Task: estimate the PBEsol result for Te on Sb's site in zinc-blende GaSb (space group F-43m) (charge +1).
Answer: distance from Te to Ga (the 4 nearest Ga) 2.75 Å